Simulation summary

optB86b-vdW predicts that a bilayer of MoSSe (S-Mo-Se from the bottom) on MoSSe (Se-Mo-S from the bottom) sliding from AbA BcB to AbA CaC stacking (at +4% biaxial strain, sites lettered from the bottom, anions in capitals) (remark: not checked against measurements) has an a (fixed at the monolayer value for the given strain) of 3.354 angstrom, a change in electrostatic potential difference across the slab (vacuum above minus vacuum below) of 163.0 mV, an out-of-plane 2D switchable polarisation (magnitude of ΔP_z/2) of 0.722 pC/m, a monolayer C11^2D of 94.4 N/m and a monolayer C12^2D of 22.3 N/m.
r2SCAN+rVV10 gives α-In2Se3-structured Ga2Te3 bilayer, back to back with the fourfold sides outermost, AbBcA BaCcB → AbBcA CbAaC sliding (registry given bottom first, anions in caps) (remark: not checked against measurements; a layer's own planes slip at some shifts, so it may keep its form only by symmetry) an in-plane lattice parameter a constrained to the monolayer value of 4.093 angstrom, a change in electrostatic potential difference across the slab (vacuum above minus vacuum below) of -143.4 mV, an out-of-plane 2D switchable polarisation (magnitude of ΔP_z/2) of 0.635 pC/m and an interlayer BE of 17.79 meV/Å^2.